Q: What does r²SCAN+rVV10 on r²SCAN geometries give for one impact of a neutral 5 eV O atom on fluorinated m-HfO2(-111) (18.3 F/nm²) (normal incidence, b(F) = 1.14 Å and b(Hf) = 1.30 Å, with F 1.0 Å above and Hf 0.5 Å below the top, T_s = 0 K) (remark: not checked against measurements; one trajectory, not a mean)?
A: The lasting energy change (of the relaxed slab holding the O and whatever left it, at rest, over the untouched slab and the free projectile) is -1.32 eV.

Task: estimate the PBEsol on r²SCAN geometries result for one impact of a neutral 50 eV Ar atom on structurally rearranged model of a-Si3N4 with F and NH species (incident at 75° from the normal, on a line that passes 0.80 Å from H 0.7 Å above the top and 1.53 Å from N at the top, slab at 0 K) (remark: not checked against measurements; a longer run might end differently; one trajectory, not a mean; a learned potential made the glass).
Answer: lasting energy change (of the relaxed slab and whatever left it, at rest, over the untouched slab and the free projectile) 2.56 eV